Simulation summary

Q: What does r2SCAN give for B4 Ni9 Zn7 (Cm, monoclinic)?
A: The density ρ is 8.12 g cm⁻³, the formation energy with respect to competing phases is 44 meV/atom, the cohesive energy is 4.07 eV atom⁻¹ and the electronic DOS g(EF) is 0.38 per eV per atom.

Task: estimate the r2SCAN result for Cu1 Mn2 Ni2 (I4mm, tetragonal).
Answer: density ρ 7.95 g cm⁻³, cohesive energy 4.11 eV atom⁻¹ and electronic DOS g(EF) 0.256 per eV per atom

Q: What does r2SCAN+rVV10 give for PtSi2As2 (P21/c)?
A: The density ρ is 7.32 g cm⁻³, the cohesive energy is 4.64 eV atom⁻¹ and the electronic DOS g(EF) is 0.279 per eV per atom.

Q: What does PBE give for Ca2 Cu3 Ge3 Y1 (P-62m, hexagonal)?
A: The density ρ is 5.40 g cm⁻³, the formation energy with respect to competing phases is 33 meV/atom, the cohesive energy is 3.83 eV atom⁻¹ and the electronic DOS g(EF) is 0.45 per eV per atom.

Q: What does r2SCAN give for Be2 Si2 Y1 (I4/mmm, tetragonal) (spin-paired calculation)?
A: The density ρ is 3.67 g cm⁻³, the cohesive energy is 4.55 eV atom⁻¹ and the electronic DOS g(EF) is 0.33 per eV per atom.

Experiment gives InTe (I4/mcm) a density of 6.29 g/cm³ (tetragonal).
Task: estimate the r2SCAN result for TlSe-type indium(II) telluride.
Answer: density ρ 6.04 g cm⁻³, formation energy with respect to competing phases 93 meV/atom and cohesive energy 2.72 eV atom⁻¹

In the lab, BiCl3 (Pna21) shows a density of 4.75 g/cm³ (printed as specific gravity).
Task: estimate the r2SCAN+D4 result for BiCl3 (bismuth(III) chloride) (P-1, triclinic).
Answer: density ρ 4.57 g cm⁻³ and formation energy with respect to competing phases 21 meV/atom

Q: What does r2SCAN give for Co3 Ga1 Mn2 (P-3m1, trigonal)?
A: The density ρ is 8.34 g cm⁻³, the cohesive energy is 4.10 eV atom⁻¹ and the electronic DOS g(EF) is 0.39 per eV per atom.

Q: What does r2SCAN+rVV10 give for Ge2 Nd4 S1 Se1 (I-4m2, tetragonal)?
A: The density ρ is 6.50 g cm⁻³, the formation energy with respect to competing phases is 0 meV/atom and the electronic DOS g(EF) is 0.17 per eV per atom.

Q: What does PBE give for BeCO3 (beryllium carbonate) (P4122, tetragonal)?
A: The density ρ is 2.19 g cm⁻³ and the cohesive energy is 6.13 eV atom⁻¹.

When FeS (phase not stated) is measured, the cohesive energy is 792 kJ/mol, or 4.1 eV per atom (heats of formation). When FeS (troilite, P-62c) is measured, the density is 4.84 g/cm³.
Q: What does r2SCAN give for FeS (iron monosulfide) (R3m, rhombohedral)?
A: The density ρ is 4.44 g cm⁻³, the cohesive energy is 4.26 eV atom⁻¹ and the electronic DOS g(EF) is 0.041 per eV per atom.

Q: What does r2SCAN give for Hf1 K2 O3 (Immm, orthorhombic)?
A: The density ρ is 5.73 g cm⁻³, the formation energy with respect to competing phases is 156 meV/atom and the cohesive energy is 5.33 eV atom⁻¹.

Q: What does r2SCAN give for Fe2 Mn1 Ni3 O8 (R3m, rhombohedral)?
A: The density ρ is 5.57 g cm⁻³, the formation energy with respect to competing phases is 104 meV/atom, the cohesive energy is 5.01 eV atom⁻¹ and the electronic DOS g(EF) is 0.47 per eV per atom.

Task: estimate the r2SCAN+U+rVV10 result for CsFe2OCl5 (P4/mmm).
Answer: density ρ 3.48 g cm⁻³ and formation energy with respect to competing phases 144 meV/atom

Task: estimate the r2SCAN result for KGeOsO5 (C2/c).
Answer: density ρ 6.07 g cm⁻³, formation energy with respect to competing phases 44 meV/atom and cohesive energy 4.95 eV atom⁻¹

Task: estimate the r2SCAN+U result for La1 Mn1 O6 Os1 (P312, trigonal).
Answer: density ρ 6.82 g cm⁻³ and formation energy with respect to competing phases -17 meV/atom

Task: estimate the r2SCAN+rVV10 result for Lu2 O1 Se2 (P21/c, monoclinic).
Answer: density ρ 8.85 g cm⁻³ and cohesive energy 6.20 eV atom⁻¹

Q: What does PBE give for Ga1 Os2 V1 (Fm-3m, cubic)?
A: The density ρ is 14.97 g cm⁻³, the cohesive energy is 6.41 eV atom⁻¹ and the electronic DOS g(EF) is 0.26 per eV per atom.

Q: What does r2SCAN give for Co7 Mn2 Se8 (R3m, rhombohedral)?
A: The density ρ is 5.66 g cm⁻³, the cohesive energy is 3.85 eV atom⁻¹ and the electronic DOS g(EF) is 0.235 per eV per atom.

Measurements on NaCa2Si3O8(OH) (P-1) find a density of 2.88 g/cm³ (pectolite).
Q: What does r2SCAN give for NaCa2Si3O8(OH) (P-1)?
A: The density ρ is 2.88 g cm⁻³, the formation energy with respect to competing phases is -21 meV/atom and the cohesive energy is 5.88 eV atom⁻¹.

Task: estimate the r2SCAN result for YbMgSi (P-62m).
Answer: density ρ 5.79 g cm⁻³, formation energy with respect to competing phases -41 meV/atom, cohesive energy 3.34 eV atom⁻¹ and electronic DOS g(EF) 0.13 per eV per atom

Q: What does r2SCAN+rVV10 give for Br6 Ca1 Pb1 Rb2 (P4/m, tetragonal)?
A: The density ρ is 4.09 g cm⁻³, the formation energy with respect to competing phases is 33 meV/atom and the cohesive energy is 3.38 eV atom⁻¹.

Q: What does r2SCAN+U give for Pr2NiO3F2 (Cccm)?
A: The density ρ is 6.81 g cm⁻³ and the formation energy with respect to competing phases is 111 meV/atom.

Q: What does PBE give for Cr1 H6 Na1 Ta1 (F-43m, cubic)?
A: The density ρ is 6.62 g cm⁻³, the formation energy with respect to competing phases is 55 meV/atom and the cohesive energy is 3.02 eV atom⁻¹.